Calculated properties

Compound & Symmetry & Case & Theory & Remark & Result \\
\hline
NbVS5 & P21/m & - & r2SCAN+rVV10 & - & magnetization 0.13 T; spin polarisation P(E$_F$) 65 % \\
CsSc2Br6 & C2/m & - & r2SCAN+rVV10 & - & ΔE$_{hull}$ 41 meV per atom; crystal binding energy relative to isolated atoms 3.93 eV per atom; crystallographic density D$_x$ 3.52 g cm⁻³ \\
MnCr$_2$SbO$_8$ & Cmmm, No. 65 & - & r2SCAN+U & metallic, and in good metals electrons carry most of the heat & ratio of bulk to shear moduli (K/G) 1.95; longitudinal speed of sound 8.31 km s⁻¹; transverse acoustic velocity 4.59 km s⁻¹; Debye-averaged speed of sound 5.11 km s⁻¹; Debye characteristic temperature 705 K; minimum lattice thermal conductivity 2.1 W/mK \\
Rb$_3$Tl$_2$Br$_9$ & P-3m1, No. 164 & - & r2SCAN+rVV10 & - & elastic stiffness constant C$_{11}$ 33.5 GPa; elastic stiffness constant C$_{12}$ 14.3 GPa; elastic stiffness constant C$_{13}$ 12.0 GPa; elastic stiffness constant C$_{33}$ 33.4 GPa; elastic stiffness constant C$_{44}$ 4.4 GPa; elastic stiffness constant C$_{14}$ 2.6 GPa \\
BaPa$_4$O$_{10}$ & I4/mmm, No. 139 & - & DFT (r2SCAN) & - & formation energy -3.80 eV per atom \\
Co$_3$Be$_2$Si & P-3m1, No. 164 & - & DFT (r2SCAN) & - & interband contribution to ε$_2$ at 3 eV 14; interband contribution to ε$_2$ at 5 eV 3.4 \\
Be2Br3Cl & Cm & - & r2SCAN+rVV10 & - & zz component of the Be electric-field-gradient tensor in its principal axis system -0.038 ×10²¹ V/m²; asymmetry parameter η of the Be EFG tensor 0.19; absolute value of eQV_zz/h at the beryllium nucleus 0.048 MHz; highest Be NQR frequency 0.024 MHz; zz component of the Cl electric-field-gradient tensor in its principal axis system -10.4 ×10²¹ V/m²; asymmetry parameter η of the Cl EFG tensor 0.10 \\
C$_{14}$H$_{13}$NO$_3$S & P-1, No. 2 & - & r2SCAN+rVV10 & - & n(N 2p) per atom summed over filled states 3.9; centre of gravity of the occupied N 2p states with respect to the top of the valence band -5.41 eV; n(S 3p) per atom summed over filled states 1.6; centre of gravity of the occupied S 3p states with respect to the top of the valence band -7.46 eV \\
ZnFeRhO4 & Imma & - & r2SCAN+U & - & bulk modulus B 193 GPa \\
ordered VBr$_{2.5}$Cl$_{0.5}$ & P1, No. 1 & - & r2SCAN+U+rVV10 & - & hole effective mass along the a axis 6.3 m0; hole effective mass at 18° from the normal to the ab plane 22 m0 \\
(HBr)2(Se2Br2) & P1 & - & hybrid DFT (HSE06) & - & calculated band gap E$_g$ 2.18 eV \\
YCuAl$_2$ & R-3m, No. 166 & - & DFT (r2SCAN) & - & bulk modulus B 95 GPa \\
NbCrPt$_2$ & P4/mmm, No. 123 & - & DFT (r2SCAN) & - & formation energy -0.51 eV per atom \\
rutile PtO$_2$ & - & - & HSE06 with spin–orbit coupling & - & maximum hole effective mass over all directions 1.7 m0; m$_h$* (DOS) 1.3 m0; effective density of states in the valence band at 300 K 3.6e+19 cm⁻³ \\
CrRu$_2$ & Cm, No. 8 & 99Ru Mössbauer spectrum & DFT (r2SCAN) & - & mean IS (vs. metallic Ru) 0.08 mm/s \\
Nb$_3$Te$_4$S$_2$ & C2/m, No. 12 & - & r2SCAN+rVV10 & - & elastic stiffness constant C$_{46}$ 15.7 GPa \\
Pd2Pt8Sb & C2/m & - & DFT (r2SCAN) & - & n(Sb 5p) per atom summed over filled states 3.0; DOS-weighted average of E − E$_F$ over occupied Sb 5p states -5.92 eV \\
Ca$_2$AgGa$_7$ & P-4m2, No. 115 & - & DFT (r2SCAN) & - & avg. Bader charge (Ca) 1.41 e; avg. Bader charge (Ag) -0.54 e; avg. Bader charge (Ga) -0.33 e \\
BiBrCl$_4$ & C2/c, No. 15 & - & r2SCAN+rVV10 shifted to the HSE06 gap & - & static refractive index n(0) 2.05; high-frequency dielectric constant 4.21; refractive index n (λ = 589 nm) 2.14; optical birefringence (λ → ∞) 0.484; birefringence at 589 nm 0.576; V-number 15 \\
Li$_3$Au$_3$In$_2$ & R3m, No. 160 & - & DFT (r2SCAN) & - & interband contribution to ε$_2$ at 3 eV 7.9; interband contribution to ε$_2$ at 5 eV 4.8 \\
NbVInC & P-3m1 & - & DFT (r2SCAN) & metallic, and in good metals electrons carry most of the heat & carrier thermal conductivity at 300 K according to the Wiedemann–Franz law 13 W/mK; ratio of bulk to shear moduli (K/G) 1.56; longitudinal speed of sound 6.16 km s⁻¹; transverse acoustic velocity 3.62 km s⁻¹; Debye-averaged speed of sound 4.01 km s⁻¹; Debye characteristic temperature 488 K; minimum lattice thermal conductivity 1.2 W/mK \\
HfTa$_5$W$_6$ & Immm, No. 71 & - & DFT (r2SCAN) & - & average volume per atom 17.0 Å³ per atom \\
Ba$_2$MnSe$_4$ & Pnma, No. 62 & - & r2SCAN+rVV10 & - & total magnetic moment per atom 0.43 μB/atom \\
HgInNpI6 & P312 & - & r2SCAN+U & - & n(Hg 5d) per atom summed over filled states 10; centre of gravity of the occupied Hg 5d states with respect to the top of the valence band -4.17 eV; n(In 5s) per atom summed over filled states 1.1; centre of gravity of the occupied In 5s states with respect to the top of the valence band -5.80 eV; n(In 5p) per atom summed over filled states 1.6; n(Np 6d) per atom summed over filled states 1.8 \\